Computed values

crystal  case  theory  remark  result
monoclinic Hf₀.₅Zr₀.₅O₂ (P21/c) alloyed with Ge at 6.25% of the metal sites  epitaxially strained to the (111) plane of the polar phase at -2% biaxial strain, in its own lowest-energy orientation, single Hf₁₅Zr₁₅Ge₂O₆₄ SQS  DFT (r2SCAN)  not checked against measurements; the monoclinic phase is strongly distorted  one third of the trace of the static dielectric tensor at fixed strain 21.0; static permittivity normal to the film at fixed strain, with its long axis at about 55° to the film's normal, its twofold axis at about 55° to the film's normal and the normal within its acute angle 19.6; one third of the trace of the optical dielectric tensor 4.67; lowest principal static dielectric constant at constant strain 15.6; intermediate principal static dielectric constant at constant strain 21.0; maximum principal value of the clamped static dielectric tensor (constant strain) 26.4
tetragonal (P42/nmc) HfO2 with Sc on 3.12% of the cation sites and Ta on 3.12% of the cation sites  stress-free, one quasi-random Hf30ScTaO64 cell  DFT (r2SCAN)  the same calculation in r2SCAN+rVV10 missed its lab check; the tetragonal cell is distorted, and is tetragonal only on average; the cell is held, and may deform if free; linear only in small fields; functionals disagree widely  one third of the trace of the static dielectric tensor at fixed strain 34.7; lowest principal static dielectric constant at constant strain 18.7; intermediate principal static dielectric constant at constant strain 34.2; maximum principal value of the clamped static dielectric tensor (constant strain) 51.3
tetragonal P42/nmc HfO₂ with Sn substituting 3.12% of the cations  no applied stress, one SQS realization with cell contents Hf₃₁SnO₆₄  r2SCAN+rVV10  this method missed its lab check; functionals disagree widely  one third of the trace of the static dielectric tensor at fixed strain 88.2; lowest principal static dielectric constant at constant strain 17.0; intermediate principal static dielectric constant at constant strain 110.8; maximum principal value of the clamped static dielectric tensor (constant strain) 136.8
P21/c-phase HfO₂ with 6.25% of cation sites Al, 3.12% of cation sites Ce and 1.56% of O sites vacant to compensate charge  no applied stress, one SQS realization with cell contents Hf₂₉Al₂CeO₆₃  DFT (PBEsol)  -  one third of the trace of the static dielectric tensor at fixed strain 19.2; lowest principal static dielectric constant at constant strain 16.4; intermediate principal static dielectric constant at constant strain 20.6; maximum principal value of the clamped static dielectric tensor (constant strain) 20.7